When *Si2H6 + *F → *SiH3SiH2 + *HF on Mo(111) is calculated with optB88-vdW//rev-vdW-DF2 (remark: not checked against measurements), the ΔE of reaction with adsorbates at infinite separation is 0.15 eV.

We ran r2SCAN on interstitial O2 in a-InGaZnO with In:Ga:Zn = 2:3:1 (charge -1, as a superoxide ion, with O bonded to Ga at 2.26 Å, and O bonded to Ga at 1.95 Å, Ga at 2.31 Å) (remark: a learned potential made the glass) and found that its r(O–O) is 1.310 angstrom, its highest defect-mode frequency in the harmonic, fixed-host approximation is 1224 cm-1 and its mean Bader charge on those oxygen atoms is -0.39 e.

We ran r2SCAN on a Ga atom (bonded to 5 O; 3.69 Å from the defect) at interstitial H (charge -1; as a hydroxyl; nearest metals Zn at 2.3 Å, Zn at 2.4 Å, Ga at 3.0 Å, In at 3.0 Å and Zn at 3.0 Å) in low-density a-InGaZnO4 (ρ = 5.53 g/cm³) (remark: not checked against measurements; a learned potential made the glass; metals trap two of the electrons, and in HSE06 such forms are almost never as stable as charge +1; includes a lasting rearrangement of the glass; without the cell's charged background, about 0.2 eV higher per unit of positive charge; with the core hole its sign may differ) and found that its initial-state contribution to the Ga 1s binding energy shift from the average over Ga atoms in the defect-free film is -0.30 eV and its ΔEB(Ga 1s, initial state) with respect to the same site in the defect-free cell is 0.05 eV.

When CH3CHCH2* → CH2CHCH2* + H* on Cu(111) is calculated with RPBE//rev-vdW-DF2, the Ea,app (from the gas-phase reactant) is 1.59 eV.

When an In atom (bonded to 5 O; 3.70 Å from the defect) at an O vacancy (charge +2; the missing O was bonded to 3 In; nearest metals In at 2.1 Å, In at 2.4 Å, In at 2.5 Å, Ga at 3.1 Å and Zn at 3.5 Å) in amorphous In-Ga-Zn oxide (In:Ga:Zn = 5:1:3) is calculated with r2SCAN (remark: such values missed their lab check, which had only other elements; a learned potential made the glass), the ¹¹⁵In NQCC (C_Q) is 85 MHz and the quadrupole asymmetry parameter η is 0.88.

When Ru(0001) with adsorbed BF3 is calculated with rev-vdW-DF2, the F–B bond distance in the adsorbate is 1.32 angstrom.

When the reaction CO* → C* + O* on Rh(111) precovered with 6.0 CO per nm² (1.01 nm² cell) is calculated with r²SCAN+rVV10//rev-vdW-DF2 (remark: the same calculation in rev-vdW-DF2 missed its lab check on clean surfaces' barriers; the slab's lower magnetic state isn't used), the activation energy from the adsorbed reactant is 3.01 eV, the reverse reaction barrier with respect to separately adsorbed products is 1.74 eV, the Ea,app (from the gas-phase reactant) is 0.90 eV and the difference in gas-referenced transition-state energy between the covered and clean surfaces (covered − clean) is 0.37 eV.

When the gas-phase dissociative ionization e⁻ + PMe2(iPr) → PMe2 + iPr⁺ + 2 e⁻ is calculated with B2GP-PLYP-D3(BJ)//ωB97X-D3(BJ) (remark: not checked against measurements), the 0 K thermochemical limit for the reaction is 10.16 eV.

When the reaction Ir(acac)* → Ir* + acac* on Si-terminated IrSi(011) (axes b < a < c) (acac: acetylacetonate) is calculated with harmonic transition-state theory on RPBE//rev-vdW-DF2 (remark: the barrier may be too low, as DFT didn't follow the whole path), the log10 of the forward rate coefficient in s⁻¹ at 200 °C is 4.5, the log10 of the forward rate coefficient in s⁻¹ at 300 °C is 6.0, the log10 of the forward rate coefficient in s⁻¹ at 400 °C is 7.0 and the common logarithm of the rate constant of the back reaction in s⁻¹ per site, at 300 °C and unit coverages is 12.2.

We ran rev-vdW-DF2 on r²SCAN+rVV10 geometries on the reaction Si-O + NH3 → Si-NH2 + H-O of one molecule with one Si-O bond in amorphous SiO2 network averaging 1/6 OH group per Si atom (model stoichiometry Si36O75H6) (one typical bond, r = 1.62 Å, θ(Si–O–Si) = 137°, nearest neighbors of attacked Si: 4 O, of leaving O: 2 Si) (remark: the same calculation in r2SCAN+rVV10 missed its lab check on reaction energies; the glass is a bond-switching model) and found that its E(product) − E(empty glass) − E(free molecule) is 0.72 eV.

We ran PBEsol (partly with r²SCAN force constants) + T-matrix and Boltzmann transport on an Al atom occupying a Hf lattice site in monoclinic hafnium oxide (space group P2_1/c) (q = +1, n_def = 1 × 10²⁰ cm⁻³, no scattering by free carriers) (remark: the same calculation in r2SCAN missed its lab check on dopants that give free carriers; the defect's scattering is probably a little low; the host's anharmonic force constants fit less well than usual; rough, as a distortion around the defect is nearly unstable) and found that its average rate of phonon scattering by defects at 1.5 THz is 36 ns⁻¹, its average rate of phonon scattering by defects at 2 THz is 97 ns⁻¹, its average rate of phonon scattering by defects at 3 THz is 67 ns⁻¹, its average rate of phonon scattering by defects at 4 THz is 94 ns⁻¹, its average rate of phonon scattering by defects at 6 THz is 110 ns⁻¹ and its average rate of phonon scattering by defects at 8 THz is 120 ns⁻¹.

When a C atom (bonded to 3 H and C; C-C 1.48 Å) of intact adsorbed acetylacetone (enol) on clean CoSi2(111) surface with Si–Co–Si trilayer termination (0.91 nm⁻² coverage) is calculated with PBEsol ΔSCF on r²SCAN+rVV10 geometries (remark: its lab check passed, but had no case like this), the C 1s BE (vs. EF, one-point calibration to experiment) is 285.14 eV.

When the Σ65 (970)[001] symmetric tilt grain boundary in bcc W is calculated with r2SCAN (remark: not checked against measurements), the separation work with plain, relaxed crystal surfaces as the final state is 5.50 J/m² and the bulk cleavage energy on the grain boundary planes is 7.54 J/m².

When tantalum carbide (TaC) (space group Fm-3m) is calculated with PBEsol on r²SCAN geometries, the formation energy per atom (against diamond) is -0.68 eV atom⁻¹.

We ran CCSD(T)//ωB97X-D3(BJ) on the dissociative attachment of a free electron to ZnCl(NSi2H6) (gas phase, products Zn(NSi2H6)⁻ and Cl) (remark: not checked against measurements) and found that its 0 K thermochemical limit for the reaction is 2.48 eV.

We ran transition-state theory on rev-vdW-DF2//r²SCAN+rVV10 on the reaction O-H* + MoCl5 → O-MoCl4* + HCl at a full inhibitor layer of (tert-butyl)(dimethylamino)dimethylsilane (bound by SiMe2(tBu)(NMe2) + H* → SiC6H15* + C2H7N; 2.1 per nm²) on a-SiO2 with a surface OH coverage of 4.1 per nm² (1.45 nm² slab cell, gas phase at 10 Pa) (remark: not checked against measurements; one patch of a glass that a learned potential made; the slab has a lower form; with estimated vibrations) and found that its Arrhenius activation energy at 400 °C, relative to the adsorbed state is 1.43 eV, its log10 of the rate constant from the adsorbed state in s⁻¹ at 400 °C is 0.6, its log10 of the reverse rate constant in s⁻¹ at 400 °C is 8.2 and its log10 of the reaction probability per surface collision at 400 °C is -12.1.

When the reaction BH* → B* + H* (decomposition of an adsorbed fragment; the group's H moves to a surface Ge atom that is bonded to its site) bridging neighbouring atoms of two dimers in one row (Si and Si) on otherwise uncovered Si0.5Ge0.5(001)-2×1, commensurate with the silicon lattice at −2.0% strain (surface cell area 2.36 nm²) is calculated with r²SCAN+rVV10 (remark: one random arrangement of the alloy; the reference surface relaxed to a lower form; the surface rearranged as it relaxed), the change in activation barrier due to zero-point energy is -0.12 eV and the zero-point energy correction to the reaction energy is -0.04 eV.

When interstitial F in amorphous In-Ga oxide (In:Ga = 2:1) (at a site where it rests at charge -1 as a fluoride ion, with F bonded to Ga at 1.87 Å, In at 2.24 Å, Fermi level at the conduction band minimum, against ½F2) is calculated with DD-PBE0 (remark: a learned potential made the glass; not checked against measurements; one site in one model), the ΔEf (charge -1) is -3.17 eV.

When [SiO2(OH)2]²⁻ + HF ⇌ [SiO2F(OH)]²⁻ + H2O in water is calculated with DLPNO-CCSD(T)/CBS//B3LYP-D4 plus ωB97M-V/SMD solvation with no outer waters (remark: not checked against measurements, and ωB97M-V/SMD's mean absolute error on binding constants is 8.1 log units), the log Keq at 25 °C is 10.2.

When the reaction Ir(EtCp)* + O* → Ir(cyclo[C(CHCH3)CHCHCHCH])* + OH* on Ir(211) is calculated with RPBE//rev-vdW-DF2, the Ea relative to separately adsorbed reactants is 1.07 eV.

When randomly placed O atoms on N sites in Mo2N (space group I41/amd) (6.2 per 100 lattice sites, or 19% of the N sites, atoms at rest, averaged over directions) is calculated with PBEsol + Kubo-Greenwood (remark: not checked against measurements; the perfect host distorts too; even the perfect host changes shape in PBEsol, so it may not keep this structure), the ρ_res is 50.2 μΩ-cm and the concentration-normalised residual resistivity of the defects is 8.0 μΩ cm per % of sites.

When gaseous SiMe2Br2 (name: dibromodimethylsilane) is calculated with PBE0-D3(BJ)//ωB97X-D3(BJ) (remark: not checked against measurements), the adiabatic ionization energy is 9.55 eV, the AEA is 0.37 eV and the vertical detachment energy of the anion is 2.29 eV.

When the gas-phase DEA reaction e⁻ + HF → F + H⁻ is calculated with r²SCAN-D4//ωB97X-D3(BJ) (remark: not checked against measurements), the 0 K thermochemical limit for the reaction is 5.00 eV.

We ran optB88-vdW//rev-vdW-DF2 on the reaction Mo(PF3)5* → Mo(PF3)4* + PF3* on Si-terminated tetragonal MoSi2(112) (remark: this method puts whole depositions too far uphill; the surface itself rearranges) and found that its ΔE of reaction with adsorbates at infinite separation is 0.20 eV.